DFT results

PBEsol ΔSCF on r2SCAN+rVV10 geometries gives a surface Zr atom (bonded to 6 O, and to S of the adsorbate; 1.1 Å below the adsorbate-free surface's top heavy atom) beside intact adsorbed MeSH on bare (1̄11) surface of monoclinic ZrO₂ (coverage 0.75 per nm²) (remark: its lab check passed, but had no case like this; its calibration, in a metal, may not carry over; at best metastable, as a reacted form is lower; less sure for a transition metal in a compound) a core-level Zr 3d5/2 binding energy (from the vacuum level of the adsorbate-free surface, calibrated to one measured line) of 186.48 eV.